compound & symmetry & case & functional & remark & result \\
\hline
CdHgSe2 & Cm & (010) surface, 4.3 Å film & rev-vdW-DF2 & - & CBM depth below vacuum 4.0 eV \\
cubic Ti$_3$Zn$_2$N & P4$_1$32 & - & PET-MAD-S 1.6 (machine-learned potential) & - & G$_{Hill}$ 100.7 GPa; E$_{Hill}$ 248.4 GPa; elastic constant C$_{11}$ 282.1 GPa; elastic constant C$_{12}$ 92.24 GPa; elastic constant C$_{44}$ 104.7 GPa; ν (Hill average) 0.234 \\
orthorhombic MgTi$_5$Ni$_6$ & Immm & - & PBEsol & - & N(E) within ~0.4 eV of E$_F$ 1.067 states/eV per atom \\
monoclinic Ca$_5$As$_4$P$_4$ & C2/m & - & PET-OMAD-S (machine-learned potential) & - & incompressibility 49 GPa \\
Sn5Ge3Si6 & P1 & neutral Sn-on-Si antisite (next to 2 Ge, 1 Si and 1 Sn), 28-atom cell, from the pure elements & AM05 & doubtful: it includes the strain energy of another functional's geometry & ΔE$_f$ 0.0 eV \\
monoclinic Mg$_2$RuCoSb$_2$ & C2/c & neutral $\mathrm{V_{Co}}$ center, 24-atom cell & vdW-DF-cx & - & N(E) within ~0.4 eV of E$_F$ 0.588 states/eV per atom; net μ$_{spin}$ per cell 0.001 μB; largest on-site spin moment 0.001 μB \\
tetragonal K$_3$Ni$_2$F$_7$ & I4/mmm & $\mathrm{Cs_{K}}$ center (9-fold site), 1 in 6 & r2SCAN & not the ground state & unit-cell edge length a 4.039 Å; c-axis lattice parameter 21.58 Å; mean dopant-site bond length (CN = 9) 2.901 Å; per-atom volume change ΔV/V$_0$ 4.320 % \\
tetragonal AgPd$_{11}$Cu$_4$B$_2$ & P4/mmm & middle pair & HSE06 & doubtful: it includes the strain energy of another functional's geometry & pair interaction energy (negative = attractive) 0.194 eV \\
SrCaNF & R3m & (11-20) surface, 10.8 Å film & optB86b-vdW & - & CBM depth below vacuum 2.1 eV \\
CaCo2SiP & I4mm & - & MACE-MPA-0 (machine-learned potential) & - & lowest ω$_{opt}$(Γ) (< 0 if imaginary) 171.2 cm-1 \\
tetragonal BaY$_2$O$_2$ & I4/mmm & (101) surface plane, 7.7 Å film & v2-sregTM & - & calculated energy gap 0.0 eV \\
tetragonal BiNbO$_4$ & I4$_1$/a & (101) surface plane, 9.6 Å film & HSE06 & - & CBM depth below vacuum 2.3 eV \\
tetragonal ZrTi$_2$Nb$_2$N$_5$ & I4mm & - & PBEsol & - & elastic constant C$_{33}$ 564.8 GPa; elastic constant C$_{44}$ 114.2 GPa; ν (Hill average) 0.272; polycrystalline longitudinal sound velocity 8.495 km s⁻¹; transverse sound velocity v$_t$ of the polycrystalline aggregate 4.756 km s⁻¹; Debye temperature from elastic constants 723.0 K \\
rhombohedral TaRu$_3$ & R$\bar{3}$m & (0001) surface plane, 8.8 Å film & PET-OMAD-S (machine-learned potential) & - & γ$_{surf}$ 2.5 J m-2 \\
tetragonal Cs$_2$TcFCl$_5$ & I4mm & - & mBEEF & doubtful: the average over energy may be far from the value at the Fermi level itself, and can even change the other way & N(E) within ~0.4 eV of E$_F$ 0.895 states/eV per atom \\
orthorhombic TiBr$_2$I & Amm2 & - & HSE12s & - & calculated widest DOS gap near the Fermi level E$_F$ 1.751 eV; calculated E$_{LUMO}$ − E$_{HOMO}$ 1.751 eV \\
rhombohedral Ru$_2$Co$_3$Ni$_2$ & R3m & (11$\bar{2}$0) surface plane, 3.8 Å film & r2SCAN & - & γ$_{surf}$ 2.5 J m-2 \\
PdIn & Pm-3m & Y substituting for Pd, 1 in 16 & r2SCAN+SOC & - & substitutional energy 1.0 eV \\
monoclinic BeCu$_2$GeS$_4$ & C2 & - & PBEsol & doubtful: it relaxed to a cell whose proportions differ from the given one's by over 8% & volume 17 Å³/atom \\
cubic PdNi$_4$S$_8$ & F$\bar{4}$3m & (001) surface plane, 9.4 Å film & HSE06 & doubtful: it includes the strain energy of another functional's geometry & γ$_{surf}$ 0.4 J m-2 \\
hexagonal Sc$_3$RuGa$_2$Zn$_3$ & P$\bar{6}$2m & - & r2SCAN+SOC & - & E$_f$ -0.5 eV per atom \\
Hf3Ti2Se10 & P-3m1 & N substituting for Se (site 3 of 5), 1 in 30 & r2SCAN+D3(BJ)-ATM & doubtful: it includes the strain energy of another functional's geometry & substitutional energy 0.8 eV \\
Sc4RuZn & P4/mmm & (110) surface, 9.1 Å film & r2SCAN+D3(BJ) & - & γ$_{surf}$ 1.7 J m-2 \\
ScRuGa3 & Pm-3m & - & r2SCAN & - & N(E) within ~0.4 eV of E$_F$ 0.337 states/eV per atom \\
β-Ti3Au & Pm-3n & Mo substituting for Au, 25% Mo & optB86b-vdW & - & N(E) within ~0.4 eV of E$_F$ 1.318 states/eV per atom \\
VRh$_8$ & - & film with its surfaces parallel to the (100) planes, about 8 Å thick ({110} on the underlying cubic axes), with Ir for the outermost Rh & BEEF-vdW & - & work function 5.1 eV \\
Te2As2S & R-3m & sheet, 1 layer & vdW-DF-cx & - & CBM depth below vacuum 4.1 eV \\
triclinic NbS$_2$F$_2$ & P$\bar{1}$ & - & LDA & doubtful: it includes the strain energy of another functional's geometry & E$_f$ -2.0 eV per atom \\
orthorhombic Co$_2$Ni$_3$As$_2$ & Ibam & (110) surface plane, 10.0 Å film & r2SCAN & - & γ$_{surf}$ 1.5 J m-2 \\
orthorhombic ordered In$_{0.5}$Ga$_{0.5}$Se & Pmma & - & r2SCAN+D3(BJ) & - & unit-cell edge length a 16.69 Å; lattice parameter b 3.886 Å; c-axis lattice parameter 6.766 Å \\
BaRh4Sn6 & I-42m & (001) surface, 14.4 Å film & PBEsol & - & N(E) within ~0.2 eV of E$_F$ 0.484 states/eV per atom \\
USb2O6 & C2/m & neutral O vacancy (next to 1 Sb), 36-atom cell, from the pure elements & MACE-MPA-0+D3(BJ) (machine-learned potential) & - & ΔE$_f$ 3.5 eV \\